Computed values

Q: What does PBEsol ΔSCF on r²SCAN+rVV10 geometries give for a surface Ir atom (bonded to 9 Ir, and to B of the adsorbate; 1.2 Å below the adsorbate-free surface's top heavy atom) beside reacted BH3 (split into B (on Ir and O), 2 × H (on Ir) and OH (with O from the slab, with no bond to the surface)) on (2×2)-O_fcc/Ir(111) at θ_O = 0.25 (surface coverage 0.98 nm⁻²) (remark: its lab check passed, but had no case like this; other products may be lower)?
A: The Ir 4f7/2 XPS peak position on a Fermi-referenced binding-energy scale calibrated with one measured line is 60.46 eV and the ΔBE(Ir 4f7/2) vs. the substrate peak is -0.35 eV.